formula & system & method & remark & result \\
\hline
Si-terminated HfSi(210) (lattice constants b < c < a) with adsorbed CH$_3$CH$_2$CHC & - & r²SCAN+rVV10//rev-vdW-DF2 & the same calculation in rev-vdW-DF2 missed its lab check & formation energy (against CH4(g) and H2(g)) 3.51 eV \\
m-phase HfO$_2$(010) film between TiN(001) contacts with 7.5 added oxygen atoms per square nanometer & N atom (bonded to 6 Ti at 2.09 to 2.24 Å; 2.9 Å from the defect's centre; 4.4 Å into the electrode from the electrode's other outer plane) at O on N's site (4.4 Å into the electrode from the electrode's outer plane) in a stack & DFT-r2SCAN & one small model of the interface & Bader charge of N (ground state) -1.80 e \\
reaction Al(CH$_3$)$_2$Cl(g) + Si$_2$Cl$_6$(g) → Al(SiCl$_3$)(CH$_3$)$_2$(g) + SiCl$_4$(g) & - & r²SCAN-D4//ωB97X-D3(BJ) & not checked against measurements & activation enthalpy at 298 K (from separated reactants, singlet path) 139.3 kJ/mol \\
amorphous In-Ga-Zn-O (In:Ga:Zn = 1:4:1) & Ga atom (bonded to 4 O; 3.54 Å from the defect) at an O vacancy holding one H (charge +1; as H on metal; the missing O was bonded to 1 In and 3 Ga; nearest metals Ga at 1.9 Å, Ga at 2.1 Å, Ga at 2.5 Å, In at 2.5 Å and Ga at 3.2 Å) & LAK on r²SCAN geometries & such values missed their lab check; a learned potential made the glass & quadrupole coupling C_Q of ⁷¹Ga 13.7 MHz \\
Zn on the Cu sublattice at the Σ5 (310)[001] symmetric tilt GB of θ-phase CuAl$_2$ & one solute atom per 0.91 nm² & DFT-r2SCAN & not checked against measurements & Rice-Wang change in the work of separation per solute atom (negative if embrittling) (solute at its most stable site on either fracture surface) -0.67 eV; change in the work of separation per area (solute at its most stable site on either fracture surface) -0.12 J/m²; free-surface segregation energy from a substitutional site in bulk CuAl2 (negative if bound) (solute at its most stable site on either fracture surface) -0.69 eV \\
Si dangling bond (three C back-bonds) near the nitrided SiO$_2$/4H-SiC(0001) and (000-1) interfaces & 0.7 Å into the 4H-SiC from interface 1, the Si face, (0001), of 4H-SiC against nitrided SiO2, total charge 0, reaction: Si-H → H in one of that atom's back bonds & HISS & one path at one site in one model; the same calculation in HSE06 missed its lab check & forward barrier 3.60 eV; reverse barrier 0.20 eV; reaction energy (final less initial state) 3.40 eV \\
Hdmap adsorbed on Al-terminated Ni2Al3(10-11) & Hdmap: 1-dimethylamino-2-propanol & rev-vdW-DF2 & this method missed its lab check on binding energies & harmonic free energy of adsorption at 10 Pa (200 °C) 0.10 eV; harmonic free energy of adsorption at 10 Pa (300 °C) 0.39 eV; harmonic free energy of adsorption at 10 Pa (400 °C) 0.68 eV \\
ZnO & Os incorporated on the Zn sublattice, in its lowest form at each charge & DD-r²SCAN & the spin is unsure; not checked against measurements & lowest principal value of the elastic dipole (positive if it expands the crystal) (charge +1, Fermi level at the valence band top) 3.0 eV; middle principal value of the elastic dipole (positive if it expands the crystal) (charge +1, Fermi level at the valence band top) 8.2 eV; highest principal value of the elastic dipole (positive if it expands the crystal) (charge +1, Fermi level at the valence band top) 14.5 eV \\
H–Si(110) (one Si–H bond per top-layer atom) & O atom (bonded to Ru; one of 2 alike) of intact adsorbed RuO4, coverage 0.80 per nm² & r²SCAN ΔSCF on r²SCAN+rVV10 geometries & its lab check passed, but had no case like this; at best metastable, as a reacted form is lower; a bond of the surface opens; less sure, as electrons probably drifted into a level that the hole pulls down & core-level O 1s binding energy (from the vacuum level of the adsorbate-free surface, calibrated to one measured line) 535.08 eV \\
the reaction Mo(PF3)6* → Mo(PF3)5* + PF3* on Mo(110) precovered with 4.6 N per nm² & 1.75 nm² cell & RPBE//rev-vdW-DF2 & the layer rearranges into a higher form than its reference, and a lower one may exist; the search may have missed a lower arrangement of the layer; only an estimate, as no saddle converged & energy of the transition state relative to the gas-phase reactant 3.20 eV \\
solid Bi(C3HF6O)3(py)2 (C3HF6O has SMILES [O-]C(C(F)(F)F)C(F)(F)F) & molecular crystal, space group P32, 3 formula units per primitive cell & rev-vdW-DF2 & - & density 2.172 g/cm³; lattice constant a 13.950 Å; lattice constant c 11.819 Å; lowest optical phonon wavenumber at Γ 13 cm-1 \\
NH$_2$-functionalized reconstructed α-cristobalite SiO$_2$(101) after adsorbing 0.6 HCl per square nanometre & 1.63 nm² cell & HSE06//r²SCAN+rVV10 & the surface is metastable, as it has a lower form & highest occupied level of the slab's upper half (relative to vacuum) -6.68 eV; lowest unoccupied level of the slab's upper half (relative to vacuum) -1.21 eV \\
diffusion of the pair of substitutional Ti and a vacancy on Si sites along the (112)[1-10] symmetric tilt grain boundary in C11b WSi2 & - & DFT-r2SCAN & not checked against measurements; may depend on the cell's width & migration barrier (along [1-10]) 2.65 eV; migration barrier in the easiest direction minus the bulk's 1.39 eV; migration barrier in the easiest direction minus the bulk's, plus the segregation energy -0.74 eV \\
gaseous MnCp(CO)(N2) & name: carbonyl(cyclopentadienyl)(dinitrogen)manganese & r²SCAN-D4//ωB97X-D3(BJ) & not checked against measurements; a ground state's spin is unsure & vertical electron affinity 0.87 eV; adiabatic electron affinity 1.28 eV \\
excess chlorine atom in a-Ta$_4$N & in one cell, at the highest saddle of the easiest endless path, with nearby atoms Ta 2.26, Ta 2.26, Ta 2.40, Ta 2.44 Å away, without zero-point energy & DFT-r2SCAN & not checked against measurements; for H in metallic glasses such barriers are mostly above the measured ones; a learned potential made the glass & activation energy of permeation (per atom, from Cl2 gas) 2.08 eV \\
amorphous In-Ga-Zn-O (In:Ga:Zn = 1:3:6) & O atom (bonded to 1 In, 1 Ga and 2 Zn; to 1 In, 1 Ga and 1 Zn without the defect; 2.59 Å from the defect) at an O vacancy with one H 4.0 Å away (charge -1; as H on metal; the missing O was bonded to 2 Ga and 2 Zn; the metals nearest to the vacant site are Ga at 1.3 Å, Zn at 1.8 Å, Zn at 2.0 Å, Zn at 3.1 Å and Ga at 3.6 Å) & DFT-r2SCAN & not checked against measurements; a learned potential made the glass; metals trap two of the electrons, and in HSE06 such forms are almost never as stable as charge +1; includes a lasting rearrangement of the glass; without the cell's charged background, about 0.2 eV higher per unit of positive charge; with the core hole its sign may differ & initial-state O 1s binding-energy shift (relative to its element's mean in the defect-free film) 0.18 eV; initial-state O 1s binding-energy shift (relative to the same atom without the defect) 0.40 eV \\